DFT results

[RPBE on rescaled rev-vdW-DF2 geometries] single substitutional Hf impurity in the surface plane of Rh(110) (remark: the same calculation in rev-vdW-DF2 missed its lab check on pure metals): substitution energy of Hf for Rh relative to bulk Hf and bulk Rh = -2.54 eV, segregation energy relative to the equivalent site 5.2 Å below the surface (negative if this site is favored) = -0.09 eV
[RPBE on r2SCAN geometries] Ti on W's site in amorphous W2C, mean over sites (remark: not checked against measurements; a learned potential made the glass): substitutional energy with respect to bulk titanium and bulk tungsten = -1.57 eV
[RPBE on rescaled rev-vdW-DF2 geometries] Al in place of one N atom 4.8 Å below the N-terminated ε-TaN(10-11) surface (remark: the same calculation in rev-vdW-DF2 missed its lab check on pure metals): substitution energy (Al taken from solid Al, N returned to gaseous NH3 minus 3/2 H2) = 7.32 eV
[BEEF-vdW on rescaled rev-vdW-DF2 geometries] Al substituting for one Pd atom at a depth of 1.9 Å in Pd(100) (remark: the same calculation in rev-vdW-DF2 missed its lab check on pure metals): substitution energy of Al for Pd relative to bulk Al and bulk Pd = -2.82 eV, segregation energy relative to the equivalent site 3.9 Å below the surface (negative if this site is favored) = -0.09 eV
[RPBE on rescaled rev-vdW-DF2 geometries] Si_Co antisite 0.1 Å below the Co/Si-terminated CoSi(100) surface (remark: the same calculation in rev-vdW-DF2 missed its lab check on pure metals; the clean slab may be magnetic; run without spin, though it may be magnetic): reaction energy for substituting Si for Co, consuming solid Si and forming ferromagnetic solid Co = 0.58 eV
[r2SCAN+rVV10 on rescaled rev-vdW-DF2 geometries] W substituting for one Mo atom at a depth of 5.2 Å in Mo(111) (remark: the same calculation in rev-vdW-DF2 missed its lab check on pure metals): substitution energy of W for Mo relative to bulk W and bulk Mo = 0.03 eV
[RPBE on rescaled rev-vdW-DF2 geometries] Mo replacing one Ni atom in the topmost atomic layer of the Ni-terminated (100) surface of δ-Ni2Si, b < a < c setting (remark: the same calculation in rev-vdW-DF2 missed its lab check on pure metals; the clean slab may be magnetic): reaction energy for substituting Mo for Ni, consuming solid Mo and forming ferromagnetic solid Ni = 1.67 eV
[r2SCAN+rVV10 on rescaled rev-vdW-DF2 geometries] Hf in place of one Ru atom 0.7 Å below the Ru(10-10) surface (remark: the same calculation in rev-vdW-DF2 missed its lab check on pure metals): substitution energy of Hf for Ru relative to bulk Hf and bulk Ru = -1.69 eV, segregation energy relative to the equivalent site 4.6 Å below the surface (negative if this site is favored) = -0.90 eV
[RPBE on rescaled rev-vdW-DF2 geometries] Cu in place of one W atom 3.1 Å below the W(100) surface (remark: the same calculation in rev-vdW-DF2 missed its lab check on pure metals): substitution energy of Cu for W relative to bulk Cu and bulk W = 1.51 eV, segregation energy relative to the equivalent site 4.6 Å below the surface (negative if this site is favored) = -0.11 eV
[BEEF-vdW on rescaled rev-vdW-DF2 geometries] substitutional Al at the Ir site 0.8 Å below the Si-terminated IrSi(011) surface, b < a < c setting (remark: the same calculation in rev-vdW-DF2 missed its lab check on pure metals): substitution energy of Al for Ir relative to bulk Al and bulk Ir = 0.26 eV
[BEEF-vdW on rescaled rev-vdW-DF2 geometries] substitutional Ni at the Pt site 4.0 Å below the Si-terminated PtSi(011) surface, b < a < c setting (remark: the same calculation in rev-vdW-DF2 missed its lab check on pure metals): formation energy of substitutional Ni with respect to elemental solid Pt and ferromagnetic bulk Ni = 0.29 eV
[rev-vdW-DF2] Mo in place of one Ni atom 0.1 Å below the Ni/Si-terminated NiSi(010) surface, axes b < a < c (remark: this method missed its lab check on pure metals): reaction energy for substituting Mo for Ni, consuming solid Mo and forming ferromagnetic solid Ni = 1.39 eV, segregation energy relative to the equivalent site 5.0 Å below the surface (negative if this site is favored) = -0.31 eV
[RPBE on rescaled rev-vdW-DF2 geometries] (112) slab of tetragonal WSi2 with one Ga atom substituted at the W site 1.2 Å below its Si-terminated surface, optimized geometry has Ga off its nominal site (remark: the same calculation in rev-vdW-DF2 missed its lab check on pure metals): formation energy of substitutional Ga at the W site relative to GaH3(g) − 3/2 H2(g) and W(s) = 1.01 eV, segregation energy relative to the equivalent site 5.1 Å below the surface (negative if this site is favored) = -0.97 eV
[BEEF-vdW on rescaled rev-vdW-DF2 geometries] C substituting for one Ti atom at a depth of 2.2 Å in Ti(0001) (remark: the same calculation in rev-vdW-DF2 missed its lab check on pure metals; magnetic, but relaxed without spin; a whole plane shifted sideways, so it may depend on the slab's size; metastable, as a structure with a displaced host atom lies over 1 eV lower): ΔE for host + CH4(g) → host with C in place of one Ti + 2 H2(g) + Ti(s) = 2.01 eV
[RPBE on rescaled rev-vdW-DF2 geometries] substitutional O on one Al site 5.4 Å below the Al-terminated Al3Ti(110) surface, optimized geometry has O off its nominal site (remark: the same calculation in rev-vdW-DF2 missed its lab check on pure metals): incorporation energy of O in place of Al (vs. gaseous H2O less H2 for O, crystalline Al for the removed atom) = 1.89 eV
[BEEF-vdW on rescaled rev-vdW-DF2 geometries] substitutional Ge on one Si site 0.4 Å below the Si-terminated TaSi2(10-12) surface (remark: the same calculation in rev-vdW-DF2 missed its lab check on pure metals): substitution energy of Ge for Si relative to bulk Ge and bulk Si = -0.20 eV, segregation energy relative to the equivalent site 4.2 Å below the surface (negative if this site is favored) = -0.78 eV
[rev-vdW-DF2] Al substituting for one Ti atom at a depth of 1.0 Å in Si-terminated C54 TiSi2(111), crystal axes a, b, c in order of increasing length (remark: this method missed its lab check on pure metals; the clean surface is partly reconstructed): substitution energy of Al for Ti relative to bulk Al and bulk Ti = 1.83 eV, segregation energy relative to the equivalent site 4.7 Å below the surface (negative if this site is favored) = -1.12 eV
[RPBE on rescaled rev-vdW-DF2 geometries] I in place of one Ti atom 4.2 Å below the Al-terminated γ-TiAl(110) surface, indices of the four-atom cell (remark: the same calculation in rev-vdW-DF2 missed its lab check on pure metals): energy to replace one titanium atom with iodine, referred to gaseous HI less half a molecule of H2 and to solid titanium = 3.33 eV
[BEEF-vdW on rescaled rev-vdW-DF2 geometries] one bromine atom incorporated on the scandium sublattice of Al3Sc at 0.2 Å below the Al/Sc-terminated (111) face, optimized geometry has Br off its nominal site (remark: the same calculation in rev-vdW-DF2 missed its lab check on pure metals): energy to replace one scandium atom with bromine, referred to gaseous HBr less half a molecule of H2 and to solid scandium = 0.69 eV, segregation energy relative to the equivalent site 4.9 Å below the surface (negative if this site is favored) = -4.14 eV
[PBEsol on r2SCAN geometries] Ir at an Ti site in a-Ti35Al15N50, arithmetic mean over sites (remark: not checked against measurements; a learned potential made the glass): substitutional energy with respect to bulk iridium and bulk titanium = 3.60 eV
[BEEF-vdW on rescaled rev-vdW-DF2 geometries] substitutional Ta at the Ni site 3.8 Å below the Si-terminated NiSi2(111) surface (remark: the same calculation in rev-vdW-DF2 missed its lab check on pure metals; a whole plane shifted sideways, so it may depend on the slab's size): reaction energy for substituting Ta for Ni, consuming solid Ta and forming ferromagnetic solid Ni = 2.46 eV
[BEEF-vdW on rescaled rev-vdW-DF2 geometries] substitutional O at the Co site 0.7 Å below the Si-terminated CoSi2(111) surface, optimized geometry has O off its nominal site (remark: the same calculation in rev-vdW-DF2 missed its lab check on pure metals; the thin clean slab is slightly more stable with its upper planes slid): substitution energy E_sub with μ_O = E(H2O) − E(H2) in the gas phase and μ_Co from FM bulk Co = 1.22 eV, segregation energy relative to the equivalent site 3.8 Å below the surface (negative if this site is favored) = -0.91 eV
[r2SCAN+rVV10 on rescaled rev-vdW-DF2 geometries] Pt substituting for one Cu atom at a depth of 1.2 Å in Cu(110) (remark: the same calculation in rev-vdW-DF2 missed its lab check on pure metals): substitution energy of Pt for Cu relative to bulk Pt and bulk Cu = -0.71 eV, segregation energy relative to the equivalent site 3.7 Å below the surface (negative if this site is favored) = -0.06 eV
[rev-vdW-DF2] substitutional O on one Si site 0.4 Å below the Si-terminated NbSi2(10-12) surface, optimized geometry has O off its nominal site (remark: this method missed its lab check on pure metals): incorporation energy of O in place of Si (vs. gaseous H2O less H2 for O, crystalline Si for the removed atom) = -0.57 eV, segregation energy relative to the equivalent site 4.1 Å below the surface (negative if this site is favored) = -3.15 eV